Computed values

Nb2O5 glass, one Ar atom, at one cell's lowest site, centred 2.73 Å from the nearest atom of the undisturbed glass, closest contact Ar to O 2.88 Å; rev-vdW-DF2 on r2SCAN+rVV10 geometries (remark: not checked against measurements; a learned potential made the glass); E(host + dissolved gas) − E(host) − E(free gas) 0.19 eV
organosilicate glass (SiCOH) with 25% of the bridging O atoms replaced by CH2 (Si32C16O48H32 supercell), one Kr atom, at one cell's lowest site, centred 2.76 Å from the nearest atom of the undisturbed glass, closest contact Kr to H 2.89 Å; r2SCAN+rVV10 (remark: not checked against measurements; the glass is a bond-switching model); E(host + dissolved gas) − E(host) − E(free gas) -0.31 eV; zero-point energy (ZPE) contribution to the energy of solution 0.01 eV
interstitial Mo in amorphous Si4O5N2, charge +2, Fermi level at mid-gap, mean over cells' lowest sites; PBEsol on r2SCAN geometries (remark: not checked against measurements; a learned potential made the glass); solution energy relative to bulk Mo 5.47 eV; incorporation energy relative to an isolated Mo atom -1.65 eV
hexagonal MoC (space group P-6m2, no. 187), ruthenium incorporated on the carbon sublattice (Ru_C); r2SCAN (remark: not checked against measurements; may not be converged with the cell's size); E_sol(Ru), μ_Ru = E_bulk(Ru), μ_C = E(diamond) 6.92 eV